Simulation summary

Task: estimate the PBEsol result for Y2Zr2PbSb (Imma).
Answer: cell volume per atom 25.3 Å³ per atom

Task: estimate the PBEsol result for AlBP2 (R3m) (-1% uniaxial strain along [0001]).
Answer: strain energy 1.301 meV/atom and uniaxial tensile stress (negative in compression) -2.621 GPa

Task: estimate the HSE06 result for Na2BiH (I4mm).
Answer: calculated minimum direct energy gap 0.996 eV

Q: What does r2SCAN give for CsMg4As3 (P4/mmm) (remark: doubtful: two programs disagree under PBEsol)?
A: The c-axis lattice thermal conductivity at 300 K is 0.819 W/(m·K).

Task: estimate the PBEsol result for KLi2F3 (Immm) (-0.8% biaxial strain in the (010) plane) (remark: without LO-TO splitting).
Answer: top zone-centre optical mode 485 cm⁻¹

Task: estimate the HSE06 result for InGa3N4 (Pmm2).
Answer: cell volume per atom 12.3 Å³ per atom

Q: What does r2SCAN give for KCaScF6 (P-6)?
A: The calculated electronic band gap is 6.76 eV.

Q: What does r2SCAN give for AsSeI (P21/m)?
A: The calculated minimum direct energy gap is 1.481 eV.